Computed values

compound  space group  system  functional  remark  result
reaction Ni(tmeda)(C2H5)Cl* → Ni(tmeda)Cl* + C2H5* on Al-terminated Ni2Al3(10-11)  -  tmeda: tetramethylethylenediamine  harmonic transition-state theory on optB88-vdW//rev-vdW-DF2  the same calculation in rev-vdW-DF2 missed its lab check on barriers; a bond is so stretched that an adsorbate may be little more than its pieces; a pose with a barely broken bond is lower  log₁₀ of the forward rate constant kf (s⁻¹) at 200 °C 9.6; log₁₀ of the forward rate constant kf (s⁻¹) at 300 °C 10.2; log₁₀ of the forward rate constant kf (s⁻¹) at 400 °C 10.6
zinc blende SiGe  -  Co interstitial, an ordered alloy, charge +1, spin 1, about Td symmetry, nucleus: Co with 4 Si at 2.45 to 2.46 Å and 6 Ge at 2.80 to 2.81 Å, part of the defect and with the most spin  HSE06 hybrid DFT  transition-metal guests' couplings missed their lab check; the orbital term is left out, and may be large  isotropic hyperfine coupling constant of ⁵⁹Co -123 MHz; axial part (A∥ − A_iso)/2 of the ⁵⁹Co hyperfine coupling 0.00 MHz
TiF2 adsorbed on Al-terminated γ-TiAl(110) precovered with 17.5 Al per nm²  -  lateral cell area: 1.37 nm²  rev-vdW-DF2  -  smallest bond length between Ti of the adsorbate and Al of the surface 2.74 angstrom; smallest bond length between F of the adsorbate and Al of the surface 1.84 angstrom; maximum Ti-F bond length within the adsorbate 2.00 angstrom
carbon  Fd-3m  O–vacancy pair, most stable configuration of each charge state  DD-r2SCAN  -  V_rel (q = 0) 0.5 Å3; dE_f/dε for biaxial strain in the (001) plane, tension positive, q = 0 -26 meV/%; dE_f/dε for uniaxial stress ∥ [110] (ε > 0 in tension, q = 0, min. over orientations) -40 meV/%; dE_f/dε for uniaxial stress ∥ [110] (ε > 0 in tension, q = 0, max. over orientations) 14 meV/%
nitrogen-containing SiO2 on the ±(0001) surfaces of 4H-SiC  -  Si atom (bonded to 4 O at 1.60 to 1.75 Å; 2.5 Å from the defect's centre; 4.6 Å into the amorphous SiO2 from the interface at the Si face (0001) of 4H-SiC) at an O vacancy (charge +2; 5.4 Å into the amorphous SiO2 from the interface at the C face (000-1) of 4H-SiC) in a stack  HSE06 ΔSCF  atoms' shifts narrowly missed their lab check; one small model of the interface; not converged with the cell's size; the frozen core made Si's shifts 12% too large in test molecules; includes this model's interface dipole  Si 2p binding energy shift with respect to the average in the interior of defect-free 4H-SiC 4.36 eV
short-circuited Ru(0001)/wurtzite AlN(0001)/Ru(0001) capacitor  -  8 cation planes thick, hcp Ru strained to fit the film, abrupt single-domain model, with 1/3 N removed for each outermost cation at its top interface, polarized toward the top interface, planes counted from the interface that the polarization points away from  r2SCAN+rVV10  not checked against measurements  mean QTAIM charge of the cations in cation plane 1 2.39 e; mean QTAIM charge of the cations in cation plane 2 2.40 e; mean QTAIM charge of the cations in cation plane 3 2.40 e; mean QTAIM charge of the cations in cation plane 4 2.40 e; mean QTAIM charge of the cations in cation plane 5 2.40 e; mean QTAIM charge of the cations in cation plane 6 2.40 e
the reaction (CH3)2NNH2* → N(CH3)2* + NH2* on Mo(110) precovered with 10.7 F per nm²  -  1.12 nm² cell  harmonic transition-state theory on optB88-vdW//rev-vdW-DF2  the same calculation in rev-vdW-DF2 missed its lab check on clean surfaces' barriers; the layer has a lower arrangement that the search missed; the layer rearranges into a higher form than its reference, and a lower one may exist; any barrier to entering the layer is left out; may be too fast, as any rise to the separated fragments isn't counted  base-10 logarithm of the reaction probability per incident gas molecule at 300 °C, if not blocked by the layer 0.0
hydroxylated m-HfO2(-111) with 2.3 terminal and 2.3 bridging OH groups per nm²  -  band of the O-H stretch of OH bonded to two Hf (2 modes per cell) at the reacting site before the step O-H* + RuCp2 → O-Ru(C5H5)* + CpH, A_cell = 1.3 nm²  r2SCAN+rVV10  not checked against measurements  integrated IR absorption intensity per cell, polarised along the surface normal 15 km/mol
unsupported 8-cation-layer (011) slab cleaved from ferroelectric o-Hf0.5Zr0.5O2 (Pca21)  -  polar c axis, alternate Hf and Zr layers, under -3% biaxial strain, OH⁻/H⁺ capping, 1 of each per 35 Å² cell, OH⁻ on the positive face and H⁺ on the negative face  PBEsol on r2SCAN+rVV10 geometries  not checked against measurements; the bare film is only metastable; it may have no barrier to the lower form; only metastable  reaction energy relative to the bare film per pair of charges added to the surfaces, with uptake of H2O (negative if favorable) -4.178 eV
clean (-111)-oriented monoclinic ZrO2 surface  -  surface O atom (bonded to Zr, and to C of the adsorbate; 0.5 Å above the adsorbate-free surface's top heavy atom) beside reacted CF2 (split into CF (on O and Zr) and F (on Zr)), surface coverage 0.75 nm⁻²  HSE06 ΔSCF on r2SCAN+rVV10 geometries  its lab check passed, but had no case like this; other products may be lower  O 1s core-level binding energy (CLBE, from the surface's pre-adsorption vacuum level, aligned to one measured peak) 537.82 eV; O 1s relative binding energy (substrate line set to zero) 2.64 eV
SiO2/Si(111) stack  -  O atom (bonded to 2 Si at 1.63 to 1.66 Å with an angle of 137°; 3.3 Å from the defect's centre; 0.8 Å into the amorphous SiO2 from the interface) at interstitial H (charge 0; spin moment 1 μB; 2.0 Å into the amorphous SiO2 from the interface) in a stack  HSE06 ΔSCF  atoms' shifts narrowly missed their lab check; one small model of the interface; the mean of any spin-split line; a bond of the stack has broken  EB − ⟨EB⟩ for O 1s (average taken inside the amorphous SiO2 without the defect) -1.10 eV
clean GaSb(110) surface  -  reaction Zn (adatom) + Ga (top layer) → Zn (top layer) + Ga (adatom) (incorporation of an adatom), lateral cell area of 1.58 nm²  r2SCAN+rVV10  includes a rearrangement of the surface  q_Bader(Zn adatom) 0.18 e
amorphous InGaZnO_x (In/Ga/Zn molar ratio 5/1/3)  -  O atom (bonded to 2 In, 1 Ga and 1 Zn; 2.28 Å from the defect) at interstitial H (charge -1; as a hydroxyl; nearest metals Zn at 2.5 Å, Zn at 2.8 Å, In at 2.8 Å, In at 2.8 Å and Zn at 2.8 Å)  r2SCAN meta-GGA  not checked against measurements; a learned potential made the glass; it may ionize in a larger cell; metals trap two of the electrons, and in HSE06 such forms are almost never as stable as charge +1; includes a lasting rearrangement of the glass; without the cell's charged background, about 0.2 eV higher per unit of positive charge; with the core hole its sign may differ  initial-state contribution to the O 1s binding energy shift from the average over O atoms in the defect-free film -0.03 eV; O 1s BE shift (initial state only, same atom, defective minus pristine) -0.11 eV
a single Zn adatom at an A step (with a square microfacet) of Re(0001)  -  -  RPBE  the same calculation in r2SCAN+rVV10 missed its lab check on metal adatoms  adsorption energy of the adatom attached to the step from the lower terrace, free-atom reference (negative = bound) -1.598 eV
bare Pd(111)  -  ordered monolayer of the amine C10H6F17N (R-NH2 → RNH2*, R = 1H,1H,2H,2H-perfluorodecyl), 3.81 molecules per nm², 1 per cell  rev-vdW-DF2  r2SCAN+rVV10's magnetism here may be an artefact  number of gauche defects in the tails 0 per cell; ⟨N_bonds⟩ (molecule–surface) 1 per molecule; N–Pd adsorption bond length (N of the molecule, Pd of the surface) 2.19 angstrom
ZnS (wurtzite), Mg content 16.7% of cation sites  -  cell and ions relaxed to zero stress, single Zn40Mg8S48 SQS cell  r2SCAN+rVV10  not checked against measurements  thickness-extensional coupling factor squared, k_t² 0.8 %